{"compound": "amorphous phase of In-Ga-Zn-O with 1:2:1 cation stoichiometry", "system": "O atom (bonded to 1 In and 2 Ga at 1.82 to 2.21 Å), pristine structure from quench run 6", "method": "HSE06 on r2SCAN geometries", "remark": "such values missed their lab check; a learned potential made the glass", "¹⁷O quadrupole coupling constant (C_Q) [MHz]": 5.34}
{"compound": "amorphous Ga2O3", "system": "O atom (neighbours Ga at 1.84 Å (which has 4 O), Ga at 1.85 Å (4 O), Ga at 2.11 Å (6 O); 3.77 Å from the defect) at an O vacancy (charge +2; the missing O was bonded to 3 Ga; nearest metals Ga at 1.6 Å, Ga at 2.5 Å, Ga at 2.7 Å, Ga at 3.2 Å and Ga at 3.3 Å)", "method": "r²SCAN", "remark": "such values missed their lab check; a learned potential made the glass", "¹⁷O quadrupole coupling constant (C_Q) [MHz]": 5.60, "quadrupole asymmetry parameter η": 0.51}
{"compound": "amorphous phase of In-Ga-Zn-O with 2:3:1 cation stoichiometry", "system": "O atom (bonded to 1 In and 3 Ga at 1.88 to 2.30 Å), pristine structure from quench run 5", "method": "HSE06 on r2SCAN geometries", "remark": "such values missed their lab check; a learned potential made the glass", "¹⁷O quadrupole coupling constant (C_Q) [MHz]": -2.20}
{"compound": "non-crystalline Ga-Zn oxide of metal composition Ga:Zn = 2:1", "system": "O atom (bonded to 2 Ga; 3.70 Å from the defect) at an O vacancy (charge +2; the missing O was bonded to 2 Ga and 1 Zn; nearest metals Ga at 1.8 Å, Zn at 2.3 Å, Ga at 2.4 Å, Ga at 3.1 Å and Ga at 3.1 Å)", "method": "LAK on r2SCAN geometries", "remark": "such values missed their lab check; a learned potential made the glass", "¹⁷O quadrupole coupling constant (C_Q) [MHz]": -5.24}
{"compound": "amorphous phase of In-Ga-Zn-O with 1:1:2 cation stoichiometry", "system": "O atom (bonded to 1 Ga and 2 Zn; 3.35 Å from the defect) at interstitial H (charge -1; as H on metal; nearest metals Zn at 1.6 Å, Ga at 1.8 Å, Zn at 2.9 Å, Ga at 3.0 Å and Ga at 3.3 Å)", "method": "HSE06 on r2SCAN geometries", "remark": "such values missed their lab check; a learned potential made the glass; usually not the lowest form at this charge; includes a lasting rearrangement of the glass", "¹⁷O quadrupole coupling constant (C_Q) [MHz]": -3.82}
{"compound": "non-crystalline Ga-Zn oxide of metal composition Ga:Zn = 1:1", "system": "O atom (bonded to 3 Ga and 1 Zn at 1.92 to 2.22 Å), pristine structure from quench run 5", "method": "r²SCAN", "remark": "such values missed their lab check; a learned potential made the glass", "¹⁷O quadrupole coupling constant (C_Q) [MHz]": 3.70, "quadrupole asymmetry parameter η": 0.74}
{"compound": "amorphous phase of In-Ga-Zn-O with 1:4:1 cation stoichiometry", "system": "O atom (bonded to 1 In and 2 Ga; 3.73 Å from the defect) at interstitial H (charge -1; as a hydroxyl; nearest metals Ga at 2.4 Å, In at 2.4 Å, Ga at 2.5 Å, Zn at 2.6 Å and Ga at 2.7 Å)", "method": "LAK on r2SCAN geometries", "remark": "such values missed their lab check; a learned potential made the glass; metals trap two of the electrons, and in HSE06 such forms are almost never as stable as charge +1", "¹⁷O quadrupole coupling constant (C_Q) [MHz]": 5.78}
{"compound": "amorphous phase of In-Ga-Zn-O with 4:1:1 cation stoichiometry", "system": "O atom (bonded to 3 In; 3.42 Å from the defect) at interstitial H (charge +1; as a hydroxyl; nearest metals Zn at 2.5 Å, In at 2.6 Å, In at 2.6 Å, In at 3.3 Å and Zn at 3.4 Å)", "method": "r²SCAN", "remark": "such values missed their lab check; a learned potential made the glass", "¹⁷O quadrupole coupling constant (C_Q) [MHz]": 3.76, "quadrupole asymmetry parameter η": 0.51}
{"compound": "non-crystalline In-Ga oxide of metal composition In:Ga = 3:1", "system": "O atom (bonded to 4 In; 3.28 Å from the defect) at an O vacancy holding one H (charge +1; as H on metal; the missing O was bonded to 4 In; nearest metals In at 2.2 Å, In at 2.3 Å, In at 2.3 Å, In at 2.4 Å and In at 3.6 Å)", "method": "HSE06 on r2SCAN geometries", "remark": "such values missed their lab check; a learned potential made the glass", "¹⁷O quadrupole coupling constant (C_Q) [MHz]": -2.99}
{"compound": "non-crystalline In-Ga oxide of metal composition In:Ga = 1:5", "system": "O atom (bonded to 1 In and 2 Ga; 2.48 Å from the defect) at interstitial H (charge -1; as a hydroxyl; nearest metals Ga at 2.3 Å, Ga at 2.5 Å, Ga at 2.6 Å, Ga at 2.7 Å and Ga at 2.7 Å)", "method": "r²SCAN", "remark": "such values missed their lab check; a learned potential made the glass; metals trap two of the electrons, and in HSE06 such forms are almost never as stable as charge +1; includes a lasting rearrangement of the glass", "¹⁷O quadrupole coupling constant (C_Q) [MHz]": 5.68, "quadrupole asymmetry parameter η": 0.44}
{"compound": "non-crystalline In-Zn oxide of metal composition In:Zn = 5:1", "system": "O atom (bonded to 3 In at 2.06 to 2.15 Å), pristine structure from quench run 7", "method": "r²SCAN", "remark": "such values missed their lab check; a learned potential made the glass", "¹⁷O quadrupole coupling constant (C_Q) [MHz]": 5.26, "quadrupole asymmetry parameter η": 0.47}
{"compound": "non-crystalline In-Ga oxide of metal composition In:Ga = 2:1", "system": "O atom (bonded to 4 In; 3.38 Å from the defect) at interstitial H (charge +1; as a hydroxyl; nearest metals In at 2.3 Å, In at 2.6 Å, In at 2.7 Å, In at 2.7 Å and Ga at 3.0 Å)", "method": "r²SCAN", "remark": "such values missed their lab check; a learned potential made the glass", "¹⁷O quadrupole coupling constant (C_Q) [MHz]": 1.89, "quadrupole asymmetry parameter η": 0.31}
{"compound": "non-crystalline In-Zn oxide of metal composition In:Zn = 1:5", "system": "O atom (bonded to 4 Zn; 2.85 Å from the defect) at an O vacancy holding two H (charge 0; as two H on metals; the missing O was bonded to 2 In and 2 Zn; nearest metals Zn at 2.1 Å, Zn at 2.1 Å, In at 2.2 Å, In at 2.8 Å and Zn at 3.2 Å)", "method": "LAK on r2SCAN geometries", "remark": "such values missed their lab check; a learned potential made the glass; the sign means little, as η is near 1", "¹⁷O quadrupole coupling constant (C_Q) [MHz]": 1.50}
{"compound": "non-crystalline In-Ga oxide of metal composition In:Ga = 1:2", "system": "O atom (bonded to 3 Ga; 3.33 Å from the defect) at an O vacancy (charge 0; the missing O was bonded to 3 Ga; nearest metals Ga at 1.6 Å, Ga at 2.0 Å, Ga at 2.1 Å, In at 3.3 Å and Ga at 3.4 Å)", "method": "r²SCAN", "remark": "such values missed their lab check; a learned potential made the glass; includes a lasting rearrangement of the glass", "¹⁷O quadrupole coupling constant (C_Q) [MHz]": 6.25, "quadrupole asymmetry parameter η": 0.38}
{"compound": "amorphous Ga-Zn oxide (Ga:Zn = 5:1)", "system": "O atom (bonded to 3 Ga; 3.66 Å from the defect) at interstitial H (charge +1; as a hydroxyl; nearest metals Ga at 2.5 Å, Ga at 2.6 Å, Ga at 3.1 Å, Ga at 3.4 Å and Ga at 3.5 Å)", "method": "r²SCAN", "remark": "such values missed their lab check; a learned potential made the glass", "¹⁷O quadrupole coupling constant (C_Q) [MHz]": 4.77, "quadrupole asymmetry parameter η": 0.77}
{"compound": "amorphous phase of In-Ga-Zn-O with 2:1:1 cation stoichiometry", "system": "O atom (bonded to 2 In, 1 Ga and 1 Zn; 3.83 Å from the defect) at interstitial H (charge +1; as a hydroxyl; nearest metals Zn at 2.5 Å, In at 2.6 Å, Zn at 2.7 Å, Ga at 2.9 Å and Zn at 2.9 Å)", "method": "r²SCAN", "remark": "such values missed their lab check; a learned potential made the glass; includes a lasting rearrangement of the glass", "¹⁷O quadrupole coupling constant (C_Q) [MHz]": -3.76, "quadrupole asymmetry parameter η": 0.50}